MACE-MPA-0 (machine-learned potential) run on LuSb2O4Cl (P4/mmm), +1.6% biaxial strain in the (100) plane finished: E(ε) − E(0) = 3.136 meV atom⁻¹, direction-averaged in-plane stress σ_ip (positive for tension) = 2.036 GPa